Q: What does vdW-DF2 give for the (110) facet of ZnNi4 (space group I4/m, no. 87) (thickness t = 11.7 Å)?
A: The total magnetic moment per atom is 0.31 μB per atom.

Q: What does DFT-LDA give for a (001) film of CeTeCl (about 8 Å thick, with Se for the outermost Te)?
A: The total magnetic moment per atom is 0.33 μB per atom.

Q: What does hybrid DFT (HSE06) give for the (110) facet of Ni8Sb (space group I4/mmm, no. 139) (thickness t = 10.6 Å)?
A: The total magnetic moment per atom is 0.54 μB per atom.

Q: What does MVS give for Co4IrRu2 (space group Cm, no. 8)?
A: The total magnetic moment per atom is 1.20 μB per atom.